The (0 1 0) face of BaGa$_2$Ge$_2$ (space group Cmcm) (10.7 Å slab) was studied in optB88-vdW (remark: doubtful: it includes the strain energy of another functional's geometry), where its surface energy σ equals 0.68 J/m2.